{"compound": "Hf4Zn3Al", "space_group": "Pmm2", "method": "r²SCAN", "average volume of hafnium atoms by Bader partitioning [Å³]": 17.5, "average volume of zinc atoms by Bader partitioning [Å³]": 19.6, "average volume of aluminum atoms by Bader partitioning [Å³]": 17.5}
{"compound": "Rb3La3HfTe8", "space_group": "R-3m", "method": "r2SCAN+rVV10", "enthalpy of formation [eV per atom]": -1.55}
{"compound": "ordered Zr0.8Ti0.2Rh", "space_group": "P4/mmm", "method": "r²SCAN", "reflectance dip wavelength [nm]": 480, "R at the reflectance dip [%]": 42}
{"compound": "K3BS3O12", "space_group": "Ibca", "method": "r²SCAN", "avg. Bader charge (K) [e]": 0.91, "avg. Bader charge (B) [e]": 2.46, "avg. Bader charge (S) [e]": 4.04, "avg. Bader charge (O) [e]": -1.44}
{"compound": "La2Co2Al", "space_group": "Cmmm", "method": "r²SCAN", "electron occupation of the 5d subshell per lanthanum atom": 2.4, "E_F-referenced center of mass of the occupied La 5d partial DOS [eV]": -1.98, "electron occupation of the 4f subshell per lanthanum atom": 0.2, "E_F-referenced center of mass of the occupied La 4f partial DOS [eV]": -1.24, "electron occupation of the 3d subshell per cobalt atom": 7.8, "E_F-referenced center of mass of the occupied Co 3d partial DOS [eV]": -2.13}
{"compound": "Ti3VC4", "space_group": "Cmmm", "method": "r²SCAN", "bulk modulus B [GPa]": 278}
{"compound": "KCu3Cl6", "space_group": "C2/m", "method": "HSE06", "largest absolute integrated magnetization in any Cu atomic sphere [μB]": 0.51, "largest absolute integrated magnetization in any Cl atomic sphere [μB]": 0.12}
{"compound": "CaAu6Zn2", "space_group": "P6/mmm", "method": "r²SCAN", "theoretical bandgap [eV]": 0.00}
{"compound": "FePt2Be", "space_group": "P4/mmm", "method": "r²SCAN", "Fe 3d projected DOS at the Fermi level (states/eV per Fe atom)": 0.64, "Pt 5d projected DOS at the Fermi level (states/eV per Pt atom)": 0.18}
{"compound": "YbCoB5O10", "space_group": "P2_1/c", "experiment": "YbCoB5O10 (monoclinic, P21/m): density = 4.88 g/cm³ (calculated from X-ray cell, X-ray diffraction)", "method": "r2SCAN+U", "convex hull distance ΔE_hull [meV atom⁻¹]": 2, "density [g/cc]": 4.92, "DFT+SOC formation energy [eV per atom]": -2.692}
{"compound": "Hf5ZrCo6", "space_group": "Immm", "method": "r²SCAN", "main component V_zz of the EFG tensor at Zr [×10²¹ V/m²]": 0.14, "(V_xx − V_yy)/V_zz at the Zr site": 0.65, "magnitude of C_Q(Zr) [MHz]": 0.606, "highest Zr NQR frequency [MHz]": 0.170}
{"compound": "Ba2InSbSe5", "space_group": "Cmc2_1", "method": "r2SCAN+rVV10 shifted to the HSE06 gap", "refractive index n (λ → ∞)": 2.80, "electronic contribution to the dielectric constant": 7.81, "refractive index at 589 nm": 3.26, "long-wavelength refractive-index anisotropy": 0.244, "589 nm birefringence": 0.393, "absorption threshold for vertical transitions at α = 1 μm⁻¹ [eV]": 2.21}
{"compound": "Sr2Sb2S5", "space_group": "Ima2", "method": "HSE06", "theoretical bandgap [eV]": 1.14}
{"compound": "CsTlTcF6", "space_group": "P4_2nm", "method": "HSE06", "theoretical minimum direct band gap [eV]": 5.31}
{"compound": "Sr3Cu3Zn", "space_group": "Cmcm", "method": "r²SCAN", "electron occupation of the 3d subshell per copper atom": 9.9, "E_F-referenced center of mass of the occupied Cu 3d partial DOS [eV]": -2.94, "electron occupation of the 3d subshell per zinc atom": 10, "E_F-referenced center of mass of the occupied Zn 3d partial DOS [eV]": -7.28}
{"compound": "MgV4O10", "space_group": "Pm", "method": "r2SCAN+U", "convex hull distance ΔE_hull [meV atom⁻¹]": 60, "density [g/cc]": 3.66}